Computed values

Q: What does PBE0-D3(BJ)//ωB97X-D3(BJ) give for the gas-phase dissociative ionization e⁻ + c-Si5H10 → H9Si5⁺ (SMILES [SiH]1[SiH2][SiH2][SiH2][SiH2]1) + H + 2 e⁻ (parent molecule: cyclopentasilane) (remark: not checked against measurements)?
A: The reaction threshold energy from thermochemistry at 0 K is 10.20 eV.

Task: estimate the scalar-relativistic MP2 result for an isolated pair of neutral V and Ta atoms (lowest electronic state found, relative to the separate atoms) (remark: not checked against measurements; lacks spin-orbit coupling, which matters here; less sure, as one determinant describes the pair poorly; far from CCSD(T), as second order isn't enough).
Answer: interaction energy ΔE_int at 1.5 Å -1.782 eV and interaction energy ΔE_int at 1.8 Å -5.300 eV

Q: What does ωB97X-D3(BJ) give for gaseous IrBr4⁻ (triplet, anion of: iridium tetrabromide)?
A: The zero point energy (ZPE) is 0.087 eV, the lowest harmonic frequency is 13 cm-1 and the highest harmonic vibrational frequency is 267 cm-1.

Task: estimate the RPBE//r2SCAN+rVV10 result for the etch step *WOF + *F → WOF2(g) (the W is an adatom, and takes F from the terrace) on W(110) with 8.0 F/nm² on the terrace (1.13 nm² cell) (remark: not checked against measurements; a higher saddle may lie on the way; a structure isn't fully relaxed; its electronic state is in doubt; other bonds change too; the open-shell product is less sure; the saddle may be that of another motion).
Answer: highest overall barrier between any state and a later state, with the desorption step counted 2.71 eV

Task: estimate the ωB97M-V//ωB97X-D3(BJ) result for the gas-phase dissociative electron attachment e⁻ + ZnH(OEt) → Zn(OEt)⁻ + H (remark: not checked against measurements).
Answer: reaction threshold energy from thermochemistry at 0 K 1.78 eV

Task: estimate the scalar-relativistic r2SCAN result for an isolated pair of neutral K and Cr atoms (lowest electronic state found, positive if the Cr end is positive).
Answer: dipole moment μ at an interatomic distance of 0.2 Å -2.06 D, dipole moment μ at an interatomic distance of 0.25 Å -3.35 D, dipole moment μ at an interatomic distance of 0.3 Å -3.75 D, dipole moment μ at an interatomic distance of 0.35 Å -2.70 D, dipole moment μ at an interatomic distance of 0.4 Å -1.47 D and dipole moment μ at an interatomic distance of 0.45 Å -1.17 D

Q: What does r2SCAN+rVV10//rev-vdW-DF2 give for RuO(N,N'-dimethylacetamidinate) adsorbed on Ru(10-15) (Me-amd: N,N'-dimethylacetamidinate) (remark: the same calculation in rev-vdW-DF2 missed its lab check)?
A: The formation energy with Ru(s), CH4(g), NH3(g), H2O(g) and H2(g) as reference species is 2.27 eV.

Q: What does RPBE//rev-vdW-DF2 give for δ-hafnium mononitride (remark: not checked against measurements)?
A: The harmonic formation free energy at 200 °C relative to solid Hf and gaseous N2 at 1 bar is -1.233 eV atom⁻¹, the harmonic formation free energy at 300 °C relative to solid Hf and gaseous N2 at 1 bar is -1.186 eV atom⁻¹ and the harmonic formation free energy at 400 °C relative to solid Hf and gaseous N2 at 1 bar is -1.140 eV atom⁻¹.